Compound	Symmetry	Method	Result
MgCN₂	R3̄m, no. 166	DFT-HSE06	calculated bandgap 5.05 eV
Y₂Rh₃Zn	R3̄m, no. 166	PET-MAD-S 1.6 (machine-learned potential)	compression modulus 133 GPa